unsupported (001) nanosheet comprising 6 cationic layers of t-HfO2 (P42/nmc), indexing cell 3.6 Å × 3.6 Å × 5.2 Å, NH3 uptake of 1 per 25 Å² per side
functional: r²SCAN+rVV10
remark: not checked against measurements; the film left that phase as it relaxed, and what it became depends on the search
⟨M–NH3⟩ bond length for surface NH3 on 1 metal center: 2.34 Å
⟨q_Bader⟩ of μ_1-NH3 at the surface: 0.06 e